DFT results

Within r2SCAN+rVV10, a surface Si atom (bonded to H and 2 Si, and to O of the adsorbate; 1.6 Å below the adsorbate-free surface's top heavy atom) beside reacted MoO2Cl2 (split into Cl2MoO (on N) and O (on Si)) on (2×1)-reconstructed Si(100) surface with one Si–NH2 and one Si–H per dimer, all Si–NH2 on the same side of the row (coverage 0.85 per nm²) (remark: other products may be lower) is found to have a d(Si–H) of 1.49 Å, a Si-Si bond length (min) of 2.35 Å, a longest Si–Si bond of 2.36 Å and a Si–O bond length to the adsorbate of 1.67 Å.